{"formula": "YMg3Au2", "sg": "Pmc21, orthorhombic", "xc": "DFT (r2SCAN)", "interband imaginary permittivity ε″ at 0.5 eV": 107, "interband imaginary permittivity ε″ at 0.75 eV": 65, "interband imaginary permittivity ε″ at 1 eV": 38, "interband imaginary permittivity ε″ at 1.25 eV": 31, "interband imaginary permittivity ε″ at 1.5 eV": 26, "interband imaginary permittivity ε″ at 2 eV": 17}
{"formula": "Mg4Ag4Zn3", "sg": "I4/mmm, tetragonal", "xc": "DFT (r2SCAN)", "interband imaginary permittivity ε″ at 0.5 eV": 95, "interband imaginary permittivity ε″ at 0.75 eV": 39, "interband imaginary permittivity ε″ at 1 eV": 27, "interband imaginary permittivity ε″ at 1.25 eV": 24, "interband imaginary permittivity ε″ at 1.5 eV": 16, "interband imaginary permittivity ε″ at 2 eV": 20}
{"formula": "CuAl", "sg": "Pmmn", "xc": "DFT (r2SCAN)", "interband imaginary permittivity ε″ at 0.5 eV": 32, "interband imaginary permittivity ε″ at 0.75 eV": 33, "interband imaginary permittivity ε″ at 1 eV": 51, "interband imaginary permittivity ε″ at 1.25 eV": 55, "interband imaginary permittivity ε″ at 1.5 eV": 53, "interband imaginary permittivity ε″ at 2 eV": 33}
{"formula": "SrPt2Zn2", "sg": "P4/nmm, tetragonal", "xc": "DFT (r2SCAN)", "interband imaginary permittivity ε″ at 0.5 eV": 43, "interband imaginary permittivity ε″ at 0.75 eV": 34, "interband imaginary permittivity ε″ at 1 eV": 39, "interband imaginary permittivity ε″ at 1.25 eV": 37, "interband imaginary permittivity ε″ at 1.5 eV": 32, "interband imaginary permittivity ε″ at 2 eV": 18}
{"formula": "SrAu4In2Al", "sg": "R-3m, rhombohedral", "xc": "DFT (r2SCAN)", "interband imaginary permittivity ε″ at 3 eV": 8.1, "interband imaginary permittivity ε″ at 5 eV": 3.3}
{"formula": "Ta2PtSe4S2", "sg": "C2/m, monoclinic", "xc": "r2SCAN+rVV10", "interband imaginary permittivity ε″ at 3 eV": 8.5, "interband imaginary permittivity ε″ at 5 eV": 11}
{"formula": "BaPd2GaSb", "sg": "P4/nmm, tetragonal", "xc": "DFT (r2SCAN)", "interband imaginary permittivity ε″ at 0.5 eV": 45, "interband imaginary permittivity ε″ at 0.75 eV": 48, "interband imaginary permittivity ε″ at 1 eV": 31, "interband imaginary permittivity ε″ at 1.25 eV": 22, "interband imaginary permittivity ε″ at 1.5 eV": 16, "interband imaginary permittivity ε″ at 2 eV": 8.5}
{"formula": "ordered Ba0.25Sr0.75Mg2", "sg": "P3m1, trigonal", "xc": "DFT (r2SCAN)", "interband imaginary permittivity ε″ at 3 eV": 5.5, "interband imaginary permittivity ε″ at 5 eV": 1.9}